Relaxed structures from a DFT study of a free-standing (101) film of 6 cation layers cut from tetragonal (P42/nmc) Hf0.5Zr0.5O2; indexed on a 3.6 × 3.6 × 5.2 Å cell, Hf and Zr in alternate planes, bare, doped with 2 Lu for Hf and 1 O vacancy per 45 Å² cell

They can include metastable forms, forms that only their symmetry keeps from distorting, and reference structures, such as a clean host or a free molecule. Many lattices were held, and may come from another functional. Learned potentials proposed many of the starting structures, and made any amorphous part.

A film (10 Hf, 2 Lu, 47 O and 12 Zr atoms), relaxed in r2SCAN+rVV10:
71
Lattice="7.1594 0 0 3.5797 6.2971 0 0 0 30.5" pbc="T T F"
O 3.558 0.218 7.023
O 7.127 0.218 7.02
O 5.341 3.713 7.212
O 8.919 3.71 7.211
Hf 3.552 4.631 7.848
Hf 7.13 4.63 7.848
Zr 1.757 1.398 7.931
Zr 5.337 1.388 7.931
O 3.549 2.304 8.511
O 7.131 2.3 8.514
O 5.339 5.814 8.752
O 8.922 5.809 8.759
O 3.554 4.421 9.914
O 7.127 4.422 9.912
O 1.763 1.652 10.161
O 5.339 1.653 10.16
Hf 3.552 2.538 10.751
Hf 7.131 2.537 10.755
Zr 5.343 5.656 10.808
Zr 8.923 5.653 10.815
O 3.553 0.241 11.398
O 7.132 0.245 11.39
O 5.342 3.754 11.641
O 8.917 3.756 11.645
O 3.55 2.345 12.833
O 7.127 2.342 12.838
O 5.341 5.902 13.132
O 8.924 5.906 13.145
Hf 3.549 0.48 13.71
Hf 7.137 0.476 13.717
Zr 5.342 3.608 13.717
Zr 8.924 3.607 13.736
O 3.559 4.467 14.328
O 7.127 4.473 14.323
O 1.764 1.723 14.589
O 5.333 1.729 14.597
O 3.516 0.295 15.774
O 7.161 0.295 15.77
O 5.347 3.865 16.101
O 8.918 3.859 16.062
Hf 7.139 4.729 16.644
Zr 1.764 1.543 16.666
Zr 5.337 1.61 16.666
Hf 3.551 4.723 16.67
O 3.534 2.431 17.272
O 7.149 2.423 17.298
O 8.928 5.976 17.438
O 5.321 6.005 17.601
O 3.489 4.553 18.731
O 7.182 4.579 18.708
O 5.337 1.771 18.98
O 1.761 1.815 19.203
Zr 8.915 5.82 19.469
Hf 7.093 2.715 19.617
Hf 3.584 2.693 19.699
Zr 5.348 5.845 19.745
O 5.358 3.859 20.347
O 7.004 0.34 20.401
O 3.662 0.366 20.361
O 8.906 4.129 20.612
O 3.536 2.61 21.727
O 7.171 2.573 21.652
O 5.331 5.876 21.868
Lu 5.391 3.719 22.468
Zr 7.224 0.644 22.606
Zr 8.899 3.638 22.622
Lu 3.47 0.611 22.655
O 5.433 1.37 23.21
O 7.327 4.756 23.209
O 3.247 4.926 23.159
O 1.671 1.686 23.48

A film (10 Hf, 2 Lu, 47 O and 12 Zr atoms), relaxed in r2SCAN+rVV10:
71
Lattice="7.1594 0 0 3.5797 6.2971 0 0 0 30.5" pbc="T T F"
O 3.567 0.222 7.016
O 7.139 0.224 7.017
O 5.366 3.717 7.207
O 8.948 3.716 7.206
Hf 3.576 4.636 7.843
Hf 7.156 4.636 7.844
Zr 1.798 1.402 7.926
Zr 5.379 1.395 7.926
O 3.581 2.305 8.509
O 7.162 2.309 8.507
O 5.359 5.819 8.749
O 8.937 5.815 8.754
O 3.573 4.426 9.907
O 7.149 4.426 9.91
O 1.79 1.659 10.158
O 5.372 1.659 10.156
Hf 3.581 2.543 10.748
Hf 7.161 2.543 10.753
Zr 5.37 5.661 10.804
Zr 8.948 5.66 10.81
O 7.159 0.245 11.39
O 3.58 0.25 11.392
O 5.36 3.76 11.639
O 8.941 3.762 11.644
O 7.143 2.344 12.834
O 3.573 2.351 12.832
O 5.373 5.906 13.13
O 8.946 5.914 13.144
Hf 3.575 0.488 13.715
Hf 7.166 0.478 13.713
Zr 5.368 3.614 13.715
Zr 8.96 3.613 13.732
O 3.589 4.483 14.32
O 7.159 4.466 14.327
O 1.783 1.73 14.585
O 5.341 1.738 14.603
O 3.512 0.288 15.777
O 7.174 0.311 15.766
O 5.371 3.879 16.107
O 8.965 3.86 16.062
Hf 7.187 4.719 16.633
Zr 1.795 1.55 16.664
Zr 5.382 1.62 16.671
Hf 3.589 4.746 16.687
O 3.572 2.41 17.294
O 7.185 2.455 17.287
O 8.947 5.985 17.433
O 5.271 6.025 17.619
O 3.465 4.53 18.743
O 7.178 4.618 18.695
O 5.402 1.774 18.987
O 1.781 1.835 19.218
Zr 8.941 5.831 19.47
Hf 7.147 2.773 19.637
Hf 3.645 2.66 19.684
Zr 5.364 5.864 19.756
O 3.679 0.4 20.349
O 5.372 3.873 20.346
O 7.021 0.314 20.427
O 8.813 4.162 20.63
O 3.53 2.634 21.714
O 7.163 2.567 21.666
O 5.352 5.886 21.877
Lu 5.388 3.733 22.472
Zr 7.229 0.646 22.614
Zr 8.891 3.649 22.631
Lu 3.477 0.629 22.66
O 5.435 1.375 23.217
O 7.326 4.765 23.228
O 3.255 4.928 23.16
O 1.678 1.696 23.484

A film (10 Hf, 2 Lu, 47 O and 12 Zr atoms), relaxed in r2SCAN+rVV10:
71
Lattice="7.1594 0 0 3.5797 6.2971 0 0 0 30.7" pbc="T T F"
O 7.576 6.067 6.988
O 7.086 0.341 7.067
O 5.075 3.587 7.204
O 8.868 3.566 7.605
Zr 5.147 1.18 7.847
Hf 6.837 4.452 7.95
Hf 3.484 4.707 7.996
Zr 1.384 1.51 8.17
O 6.777 2.396 8.734
O 5.285 5.78 8.668
O 3.43 1.72 8.788
O 9.323 5.976 9.126
O 3.923 4.069 9.895
O 7.093 4.616 9.962
O 1.399 1.527 10.273
Zr 5.163 5.609 10.84
O 5.248 1.657 10.904
Hf 3.266 2.398 10.899
Hf 6.958 2.737 10.999
Zr 8.639 5.815 11.092
O 3.203 0.366 11.649
O 8.854 3.778 11.591
O 3.458 5.984 11.792
O 5.756 4.054 12.067
O 7.517 2.071 12.873
O 3.514 2.618 12.936
O 8.583 5.842 13.268
Zr 8.764 3.625 13.787
Hf 6.851 0.418 13.9
O 5.271 5.978 13.877
Hf 3.411 0.747 13.985
Zr 5.07 3.831 14.063
O 5.289 1.806 14.58
O 3.226 4.67 14.621
O 7.053 4.005 14.751
O 2.191 2.075 15.042
O 3.96 0.096 15.859
O 7.101 0.634 15.92
O 5.02 3.859 16.242
Zr 5.2 1.639 16.791
O 8.858 4.004 16.828
Hf 6.869 4.727 16.852
Zr 1.525 1.873 17.031
Hf 3.415 5.057 16.959
O 5.314 6.121 17.513
O 6.83 2.693 17.597
O 3.489 2.031 17.74
O 5.808 0.094 18.038
O 3.915 4.437 18.848
O 7.124 4.949 18.891
O 1.474 1.9 19.223
Zr 5.227 5.988 19.662
O 5.295 2.002 19.801
Hf 3.331 2.73 19.913
Hf 7.004 3.104 19.915
Zr 8.755 6.148 20.067
O 8.915 4.074 20.512
O 3.274 0.628 20.617
O 7.217 0.253 20.757
O 5.624 4.452 20.933
O 7.15 2.712 21.897
O 3.551 2.836 21.956
O 8.81 6.057 22.139
Lu 8.886 3.918 22.691
Zr 7.026 0.787 22.855
Zr 5.375 3.827 22.891
Lu 3.577 0.825 22.952
O 3.806 5.079 23.414
O 1.631 1.527 23.505
O 6.91 4.926 23.529
O 5.415 1.87 23.712

A film (10 Hf, 2 Lu, 47 O and 12 Zr atoms), relaxed in r2SCAN+rVV10:
71
Lattice="7.1594 0 0 3.5797 6.2971 0 0 0 30.4" pbc="T T F"
O 3.602 0.266 7.003
O 7.184 0.263 7.017
O 5.387 3.757 7.197
O 8.98 3.754 7.2
Hf 3.604 4.674 7.831
Hf 7.184 4.678 7.84
Zr 1.813 1.438 7.921
Zr 5.393 1.436 7.917
O 3.607 2.339 8.516
O 7.18 2.359 8.486
O 5.405 5.853 8.743
O 8.959 5.856 8.741
O 3.598 4.472 9.891
O 7.188 4.464 9.911
O 1.803 1.698 10.143
O 5.406 1.69 10.15
Hf 3.607 2.582 10.739
Hf 7.182 2.583 10.737
Zr 5.393 5.692 10.799
Zr 8.977 5.698 10.8
O 3.6 0.305 11.359
O 7.19 0.271 11.407
O 5.371 3.797 11.626
O 8.993 3.79 11.629
O 3.617 2.386 12.842
O 7.166 2.394 12.806
O 5.416 5.925 13.13
O 8.955 5.943 13.109
Hf 3.605 0.52 13.681
Hf 7.188 0.514 13.705
Zr 5.395 3.645 13.726
Zr 8.978 3.641 13.705
O 3.59 4.543 14.275
O 7.201 4.483 14.363
O 5.438 1.742 14.577
O 1.765 1.762 14.557
O 3.584 0.362 15.717
O 7.207 0.323 15.795
O 5.357 3.886 16.023
O 9.013 3.844 16.083
Zr 1.817 1.614 16.646
Zr 5.386 1.573 16.634
Hf 7.191 4.757 16.624
Hf 3.603 4.75 16.654
O 7.152 2.504 17.237
O 3.633 2.428 17.336
O 5.491 5.969 17.437
O 8.885 5.991 17.46
O 3.657 4.693 18.714
O 7.125 4.569 18.763
O 1.713 1.683 18.953
O 5.498 1.717 19.223
Zr 5.396 5.801 19.465
Lu 3.586 2.673 19.649
Zr 7.22 2.694 19.634
Lu 9.006 5.837 19.614
O 8.976 3.82 20.429
O 0.259 0.267 20.617
O 3.401 0.347 20.552
O 5.386 4.023 20.676
O 7.279 2.567 21.847
O 3.485 2.582 21.955
O 8.962 5.831 21.951
Zr 8.966 3.857 22.387
Hf 3.663 0.584 22.565
Hf 7.122 0.564 22.589
Zr 5.377 3.594 22.63
O 3.767 4.813 23.199
O 7.004 4.794 23.179
O 1.81 0.911 23.288
O 5.403 1.6 23.397

A film (10 Hf, 2 Lu, 47 O and 12 Zr atoms), relaxed in r2SCAN+rVV10:
71
Lattice="7.1594 0 0 3.5797 6.2971 0 0 0 30.5" pbc="T T F"
O 3.597 0.324 7.001
O 7.156 0.324 7.005
O 5.372 3.812 7.195
O 8.954 3.818 7.186
Hf 3.583 4.734 7.828
Hf 7.165 4.735 7.829
Zr 1.791 1.498 7.908
Zr 5.37 1.493 7.915
O 3.575 2.409 8.495
O 7.17 2.412 8.49
O 5.378 5.917 8.726
O 8.951 5.906 8.742
O 3.592 4.53 9.895
O 7.155 4.528 9.898
O 1.791 1.74 10.145
O 5.374 1.757 10.126
Hf 3.582 2.639 10.731
Hf 7.165 2.639 10.73
Zr 8.951 5.739 10.797
Zr 5.371 5.76 10.788
O 3.593 0.354 11.378
O 7.15 0.35 11.383
O 5.368 3.84 11.604
O 8.954 3.846 11.624
O 3.595 2.459 12.818
O 7.146 2.461 12.815
O 5.372 5.963 13.065
O 8.948 5.958 13.141
Hf 3.572 0.572 13.681
Hf 7.168 0.571 13.681
Zr 5.369 3.692 13.659
Zr 8.949 3.714 13.753
O 1.787 1.734 14.444
O 3.624 4.59 14.35
O 7.114 4.587 14.353
O 5.372 1.806 14.543
O 3.582 0.521 15.774
O 7.154 0.519 15.775
O 8.948 3.711 15.995
O 5.367 3.659 16.361
Zr 1.787 1.619 16.518
Zr 5.368 1.602 16.618
Lu 3.552 4.792 16.689
Lu 7.184 4.791 16.688
O 8.947 5.965 17.429
O 3.364 2.3 17.703
O 7.369 2.301 17.702
O 5.367 6.09 17.662
O 3.452 4.655 18.999
O 7.28 4.656 19
O 5.366 1.606 19.107
Zr 8.946 5.873 19.477
Zr 5.366 5.683 19.634
Hf 3.672 2.665 19.715
Hf 7.06 2.665 19.715
O 3.328 0.621 20.277
O 7.403 0.621 20.277
O 5.366 3.748 20.369
O 1.786 3.131 20.468
O 8.946 5.739 21.525
O 3.855 2.483 21.897
O 6.878 2.483 21.897
O 5.365 5.694 21.921
Hf 3.678 0.455 22.473
Hf 7.052 0.455 22.473
Zr 8.945 3.481 22.55
Zr 5.365 3.804 22.572
O 1.787 1.545 23.212
O 3.451 4.632 23.249
O 7.28 4.633 23.249
O 5.365 0.995 23.499

A film (10 Hf, 2 Lu, 47 O and 12 Zr atoms), relaxed in r2SCAN+rVV10:
71
Lattice="7.1594 0 0 3.5797 6.2971 0 0 0 30.5" pbc="T T F"
O 5.432 4.145 7.006
O 7.274 0.661 7.206
O 3.526 0.552 7.325
O 8.899 3.66 7.311
Zr 1.785 1.667 7.912
Hf 3.727 4.743 8.035
Hf 7.101 4.771 7.99
Zr 5.397 1.434 8.081
O 6.923 2.723 8.749
O 3.868 2.788 8.683
O 9.094 5.811 8.663
O 5.301 5.754 8.908
O 1.885 1.781 9.945
O 7.291 4.823 10.101
O 5.263 1.45 10.256
O 3.479 4.669 10.275
Hf 7.183 2.634 10.795
Hf 3.575 2.643 10.881
Zr 8.982 5.734 10.913
Zr 5.389 5.74 10.962
O 7.311 0.643 11.487
O 5.48 3.688 11.48
O 8.838 3.57 11.642
O 3.398 0.565 11.734
O 7.085 2.555 13.05
O 3.609 2.906 13.124
O 9.192 5.677 13.081
O 5.039 5.57 13.242
Hf 7.144 0.608 13.761
Zr 5.45 3.599 13.8
Zr 8.82 3.579 13.76
Lu 3.569 0.506 13.891
O 7.185 4.663 14.412
O 1.734 1.619 14.56
O 5.387 1.577 14.618
O 7.164 0.056 15.723
O 9.179 3.839 15.876
O 5.151 3.853 15.874
O 3.54 0.429 16.042
Zr 5.306 1.479 16.748
Lu 7.164 4.664 16.69
Zr 1.836 1.489 16.755
Hf 3.575 4.689 16.907
O 7.144 2.406 17.125
O 3.587 2.483 17.462
O 9.018 5.892 17.636
O 5.271 5.897 17.658
O 7.156 4.498 18.898
O 1.749 1.777 19.037
O 3.557 4.521 18.96
O 5.397 1.747 19.069
Hf 3.574 2.588 19.708
Hf 7.152 2.624 19.725
Zr 5.37 5.695 19.755
Zr 8.935 5.702 19.755
O 3.563 0.389 20.319
O 7.163 0.349 20.377
O 5.347 3.799 20.601
O 8.944 3.799 20.615
O 3.573 2.445 21.778
O 7.139 2.451 21.765
O 5.386 5.957 21.975
O 8.922 5.975 21.959
Hf 7.161 0.536 22.536
Hf 3.577 0.573 22.557
Zr 5.364 3.608 22.689
Zr 8.93 3.613 22.691
O 3.566 4.618 23.289
O 7.155 4.581 23.32
O 1.767 1.7 23.482
O 5.354 1.703 23.494

A film (10 Hf, 2 Lu, 47 O and 12 Zr atoms), relaxed in r2SCAN+rVV10:
71
Lattice="7.1594 0 0 3.5797 6.2971 0 0 0 30.7" pbc="T T F"
O 7.212 0.892 6.986
O 5.434 3.882 7.15
O 3.535 0.443 7.29
O 8.878 3.718 7.304
Zr 1.723 1.567 7.939
Hf 7.127 4.747 7.906
Zr 5.447 1.497 7.988
Hf 3.62 4.573 8.071
O 3.704 2.651 8.628
O 9.239 5.886 8.678
O 7.049 2.618 8.8
O 5.109 5.841 8.783
O 7.213 4.918 9.931
O 1.907 1.644 10.065
O 5.219 1.501 10.225
O 3.495 4.558 10.251
Hf 7.143 2.554 10.818
Hf 3.568 2.574 10.876
Zr 8.939 5.731 10.874
Zr 5.377 5.751 10.871
O 7.213 0.57 11.435
O 5.546 3.71 11.493
O 8.725 3.632 11.584
O 3.47 0.441 11.738
O 3.574 2.879 13.025
O 7.09 2.482 13.057
O 9.201 5.615 13.071
O 5.036 5.582 13.19
Zr 8.82 3.53 13.71
Hf 7.109 0.543 13.75
Zr 5.44 3.597 13.755
Lu 3.526 0.443 13.889
O 7.211 4.614 14.364
O 1.729 1.548 14.565
O 5.288 1.605 14.581
O 10.434 6.196 15.639
O 5.139 4.071 15.767
O 9.224 3.733 15.893
O 3.513 0.359 16.087
Lu 7.208 4.545 16.601
Zr 5.423 1.279 16.671
Zr 1.95 1.625 16.746
O 7.147 2.325 16.749
Hf 3.605 4.663 16.945
O 3.805 2.506 17.427
O 8.969 5.733 17.694
O 4.991 6.121 17.736
O 6.718 4.226 18.684
O 1.772 2.273 18.885
O 5.623 1.673 19.038
O 3.541 4.503 19.106
Hf 3.759 2.474 19.588
Zr 5.474 5.534 19.676
O 3.589 0.369 19.757
Zr 9.124 5.895 19.776
Hf 7.241 2.68 19.883
O 7.417 0.483 20.402
O 5.296 3.642 20.731
O 8.473 4.204 20.81
O 3.088 2.301 21.544
O 5.391 0.274 21.922
O 5.642 5.904 21.923
O 7.118 2.49 22.035
Hf 0.288 0.475 22.475
Zr 8.917 3.589 22.721
Hf 3.647 0.801 22.81
Zr 5.536 3.818 22.765
O 3.54 4.773 23.09
O 7.317 4.726 23.492
O 1.739 1.601 23.606
O 4.762 2.223 23.714
